Task: estimate the r2SCAN meta-GGA result for Pd2Si (I4/mmm).
Answer: DOS within ~0.2 eV of EF 0.309 states/eV per atom, mean Fermi velocity ⟨vF⟩ 8.749 10⁵ m/s, arithmetic mean of the Voigt and Reuss shear moduli 53.27 GPa, E_VRH 145.2 GPa, VRH Poisson's ratio 0.362 and polycrystalline longitudinal elastic wave velocity vl 5.099 km/s

Q: What does r2SCAN+SOC give for WTiRh6 (P-6m2)?
A: The DOS within ~0.2 eV of EF is 0.668 states/eV per atom.

Q: What does HSE06 hybrid DFT give for CoIr5 (P4/mmm)?
A: The DOS within ~0.2 eV of EF is 0.640 states/eV per atom, the spin polarisation in the vicinity of the Fermi level is -0.39 % and the highest spin moment of any atom is 2.345 Bohr magnetons.

Task: estimate the HSE06 hybrid DFT result for BaCaMg (P4/nmm).
Answer: DOS within ~0.2 eV of EF 0.898 states/eV per atom, arithmetic mean of the Voigt and Reuss shear moduli 6.79 GPa, E_VRH 17.69 GPa, stiffness matrix element C11 17.15 GPa, stiffness matrix element C12 13.42 GPa and stiffness matrix element C13 13.21 GPa

Q: What does HSE12 give for Pt7 Te1 (#225)?
A: The DOS within ~0.2 eV of EF is 0.864 states/eV per atom.

Task: estimate the DFT (PBEsol) result for Sr2PtZn (R3m).
Answer: DOS within ~0.2 eV of EF 0.617 states/eV per atom, mean Fermi velocity ⟨vF⟩ 4.617 10⁵ m/s, arithmetic mean of the Voigt and Reuss shear moduli 10.53 GPa, E_VRH 27.99 GPa, stiffness matrix element C11 66.54 GPa and stiffness matrix element C12 36.68 GPa

Q: What does TASK give for Ir1 Ta1 (#65) (at the lattice parameters of VIr)?
A: The DOS within ~0.2 eV of EF is 0.567 states/eV per atom and the mean Fermi velocity ⟨vF⟩ is 4.491 10⁵ m/s.

Task: estimate the SG4 result for As1 Ga2 In3 Sb4 (#160).
Answer: DOS within ~0.2 eV of EF 0.041 states/eV per atom

Task: estimate the rMS-RPBEl result for Ga1 La3 Zn2 (#123) ((100) biaxial strain, ε = -0.75%).
Answer: DOS within ~0.2 eV of EF 1.069 states/eV per atom

Task: estimate the HSE06 hybrid DFT result for Y2ScRh3 (P4/mmm).
Answer: DOS within ~0.2 eV of EF 0.312 states/eV per atom

Task: estimate the mBEEF result for Rh5 Zn1 (#123).
Answer: DOS within ~0.2 eV of EF 1.139 states/eV per atom

Task: estimate the mBEEF result for C1 Si3 Sn2 (#44) ((100) biaxial strain, ε = -0.75%).
Answer: DOS within ~0.2 eV of EF 0.084 states/eV per atom

Q: What does DFT-LDA give for Se1 Zn1 (#225) ((001) biaxial strain, ε = +3%)?
A: The DOS within ~0.2 eV of EF is 0.356 states/eV per atom, the mean Fermi velocity ⟨vF⟩ is 4.947 10⁵ m/s, the energy difference ΔE with respect to the unstrained lattice is 14.73 meV atom⁻¹ and the average of the two in-plane principal stresses (tension taken as positive) is 4.120 GPa.

Q: What does optB86b-vdW give for As3 Sc4 Se1 (#221)?
A: The DOS within ~0.2 eV of EF is 0.237 states/eV per atom.

Q: What does r2SCAN-L give for Ga1 Hf2 P1 (#194)?
A: The DOS within ~0.2 eV of EF is 0.383 states/eV per atom.

Q: What does mBEEF give for Ag1 Pd1 Sr1 (#187)?
A: The DOS within ~0.2 eV of EF is 0.294 states/eV per atom and the mean Fermi velocity ⟨vF⟩ is 8.829 10⁵ m/s.

Q: What does HSE06 hybrid DFT give for TiMo2N (P4/nmm)?
A: The DOS within ~0.2 eV of EF is 0.380 states/eV per atom.

Task: estimate the vdW-DF result for Ir5 Ni1 (#123) (+2% biaxial strain in (110), no Poisson relaxation).
Answer: DOS within ~0.2 eV of EF 1.300 states/eV per atom, energy difference ΔE with respect to the unstrained lattice 21.39 meV atom⁻¹ and average of the two in-plane principal stresses (tension taken as positive) 11.22 GPa

Q: What does DFT-LDA give for Cu1 Fe1 Zn6 (#123) (remark: not the ground state)?
A: The DOS within ~0.2 eV of EF is 0.478 states/eV per atom, the spin polarisation in the vicinity of the Fermi level is -38.21 % and the highest spin moment of any atom is 1.787 Bohr magnetons.

Task: estimate the HISS result for C1 N3 V2 Zr2 (#6).
Answer: DOS within ~0.2 eV of EF 0.157 states/eV per atom

Task: estimate the SCAN result for GaAl4N2As3 (R3m).
Answer: DOS within ~0.2 eV of EF 0.042 states/eV per atom

Task: estimate the MS-B86bl result for Mn (#166) ((0001) biaxial strain, ε = +2%).
Answer: DOS within ~0.2 eV of EF 1.382 states/eV per atom, mean Fermi velocity ⟨vF⟩ 2.798 10⁵ m/s, energy difference ΔE with respect to the unstrained lattice 12.02 meV atom⁻¹ and average of the two in-plane principal stresses (tension taken as positive) 10.06 GPa

Task: estimate the WC result for Au1 Ca2 Pd1 (#225) (+1% biaxial strain in (110), no Poisson relaxation).
Answer: DOS within ~0.2 eV of EF 0.460 states/eV per atom and mean Fermi velocity ⟨vF⟩ 6.903 10⁵ m/s

Q: What does DFT (PBEsol) give for BaZn2Si2 (I4/mmm)?
A: The DOS within ~0.2 eV of EF is 0.177 states/eV per atom, the intraband plasma frequency ωp (isotropic average) is 3.984 eV, the free-carrier plasma energy in the ab plane is 4.300 eV, the free-carrier plasma energy in the c direction is 3.261 eV, the ρ × λ (directional average) is 25.47 10⁻¹⁶ Ω m² and the resistivity–mean free path product in the basal plane is 22.62 10⁻¹⁶ Ω m².